Computed values

Task: estimate the PBEsol result for RuCoCu₂Al₅(010) surface [Imm2, #44] (12.3 Å film).
Answer: mean distance to the nearest neighbour 2.432 Å, distance between the film's outermost nuclei 10.74 Å and shortest distance between two atoms 2.381 Å

Q: What does HSE06+D3 give for a nanosheet of tin disulfide (SnS₂) [R-3m, #166] (2 layers)?
A: The mean distance to the nearest neighbour is 2.558 Å, the height between the outermost atoms is 9.062 Å and the mean spacing of the layers is 6.157 Å.

Q: What does r2SCAN give for LaAu₂ZnAl(100) surface [I-4m2, #119] (6.3 Å film)?
A: The mean distance to the nearest neighbour is 2.670 Å, the distance between the film's outermost nuclei is 4.476 Å and the shortest distance between two atoms is 2.519 Å.

Task: estimate the r2SCAN result for the (11-20) surface of InBP2 [P3m1] (7.2 Å film).
Answer: mean distance to the nearest neighbour 2.144 Å, distance between the film's outermost nuclei 6.978 Å and shortest distance between two atoms 1.862 Å

Task: estimate the HSE06 result for Cs₂PdBi₂(010) surface [Cmcm, #63] (15.1 Å film).
Answer: mean distance to the nearest neighbour 3.130 Å, distance between the film's outermost nuclei 13.51 Å and shortest distance between two atoms 2.761 Å

Q: What does r2SCAN give for the (100) surface of La4CoTe2 [I4/mmm] (4.8 Å film)?
A: The mean distance to the nearest neighbour is 2.832 Å, the distance between the film's outermost nuclei is 3.482 Å and the shortest distance between two atoms is 2.497 Å.

Task: estimate the r2SCAN result for BaZn₂AlGe(100) surface [I4mm, #107] (6.7 Å film).
Answer: mean distance to the nearest neighbour 2.762 Å, distance between the film's outermost nuclei 4.696 Å and shortest distance between two atoms 2.526 Å

Q: What does r2SCAN give for HgCd₂(001) surface [I4/mmm, #139] (4.3 Å film)?
A: The mean distance to the nearest neighbour is 3.188 Å, the distance between the film's outermost nuclei is 3.169 Å and the shortest distance between two atoms is 3.169 Å.